ion-pair production in the gas phase (e + Mg(SiH3)Cl → MgCl⁺ + SiH3⁻ + e) was studied in CCSD(T)//ωB97X-D3(BJ) (remark: not checked against measurements), where its 0 K thermochemical limit for the reaction equals 8.88 eV.